Compound & Space group & Functional & Remark & Result & measured \\
\hline
niobium chromium carbide Nb$_{2}$Cr$_{4}$C$_{3}$ & P4/nmm & DFT-r2SCAN & - & max. atomic moment 2.81 μ_B; μ_0M_s 0.00 T; abs(P(E$_{F}$)) 0.00 % & - \\
Fe-Rh compound Fe$_{3}$Rh & Fm$\bar{3}$m & DFT-r2SCAN & - & max. atomic moment 3.12 μ_B; μ_0M_s 2.22 T; abs(P(E$_{F}$)) 36 %; FM stabilisation energy against the most favourable competing order 231 meV per magnetic atom & Fe0.75Rh0.25 (alloy): saturation moment per atom = 2.39 μB (0 K) \\
titanium arsenide TiAs & Fm$\bar{3}$m & r²SCAN+rVV10 & - & max. atomic moment 0.36 μ_B; μ_0M_s 0.00 T; abs(P(E$_{F}$)) 0.00 %; FM stabilisation energy against the most favourable competing order -6 meV per magnetic atom & - \\
manganese rhenium oxide Mn$_{2}$ReO$_{6}$ & P$\bar{3}$1m & DFT-r2SCAN & - & max. atomic moment 3.14 μ_B; μ_0M_s 0.00 T; abs(P(E$_{F}$)) 0.00 %; FM stabilisation energy against the most favourable competing order -147.1 meV per magnetic atom & - \\
iron gallium germanide FeGaGe$_{2}$ & P$\bar{3}$m1 & DFT-r2SCAN & the magnetic order is undecided & max. atomic moment 2.66 μ_B; μ_0M_s 0.36 T; abs(P(E$_{F}$)) 27 %; FM stabilisation energy against the most favourable competing order 2 meV per magnetic atom & - \\
silver bismuth ruthenium oxide AgBiRuO$_{4}$ & Pmna & r²SCAN+rVV10 & - & max. atomic moment 0.90 μ_B; μ_0M_s 0.00 T; FM stabilisation energy against the most favourable competing order -102 meV per magnetic atom & - \\
LiTi2VN4 & R-3m & DFT-r2SCAN & - & max. atomic moment 1.18 μ_B; μ_0M_s 0.00 T; abs(P(E$_{F}$)) 0.00 %; FM stabilisation energy against the most favourable competing order -126 meV per magnetic atom & - \\
Y3MgSn2 & Pnma & DFT-r2SCAN & the magnetic order is undecided & max. atomic moment 0.13 μ_B; μ_0M_s 0.04 T; abs(P(E$_{F}$)) 12 % & - \\